DFT results

Within r2SCAN, AuAs2 [Pnnm] is found to have an Au 5d projected DOS at the Fermi level (states/eV per Au atom) of 0.22, an As 4s projected DOS at the Fermi level (states/eV per As atom) of 0.066 and an As 4p projected DOS at the Fermi level (states/eV per As atom) of 0.42.
Within r2SCAN, intermetallic ScHf3Ir4 [Pmmm] is found to have an average volume per atom of 17.1 Å^3/atom.
Within r²SCAN+rVV10, Rb6RaI8 [Fm-3m] is found to have a principal EFG component Vzz at the Rb site of 0.28 ×10²¹ V/m², an electric field gradient asymmetry η at the rubidium nucleus of 0.61, an unsigned quadrupole coupling constant (QCC) of Rb of 0.888 MHz, a highest-frequency Rb NQR line of 0.470 MHz and a principal EFG component Vzz at the Ra site of 0.00 ×10²¹ V/m².
The 237Np Mössbauer spectrum of lithium neptunium sulfide LiNp5S8 [P1] was studied in r2SCAN, where its ⟨δ⟩ relative to NpAl2 equals 26 mm/s.